Computed values

At the PET-OMAD-S (machine-learned potential) level, the neutral Al vacancy (V_Al) (site 3 of 3) in intermetallic MoAl₅ in P6₃22 (36-atom cell, Al-rich) shows an E_form of 1.61 eV.
According to MACE-MPA-0 (machine-learned potential), the neutral Mo vacancy (V_Mo) in A15 GaMo₃ (32-atom cell, Mo-rich) has an E_form of 2.16 eV.
At the TPSS level, a neutral Na vacancy in P2-NaCoO2 in P63/mmc (32-atom cell, from the pure elements) (remark: doubtful: it includes the strain energy of another functional's geometry) shows an E_form of 1.84 eV.
At the PBE+D4 level, a neutral Li interstitial (Liᵢ) in low quartz (SiO₂) (27-atom cell, Si-rich) shows an E_form of 1.58 eV.